Simulation summary

## FeOs4Ru (P-6m2)
DFT-r2SCAN results
total magnetic moment per atom: 0.00 μB/atom

## GeKP (R3m)
r2SCAN+rVV10 results
mh* along the heaviest direction: 2.41 m0
energy separation between the highest and second-highest valence bands at the VBM k-point: 0.92 eV
minimum energy separation to the next conduction band for states near the CBM: 1.07 eV
closest approach in energy of the top valence band to the next lower band around the VBM: 0.82 eV
heavier-carrier mean m*: 0.43 m0
electron vs. hole anisotropy contrast: 30.2